Formula; Space group; Theory; Largest lasting moment of a d shell in the paramagnet [μB]; Largest instantaneous moment of a d shell [μB]
Cr2MnV; I4/mmm; PBEsol+DMFT; 0.197; 1.977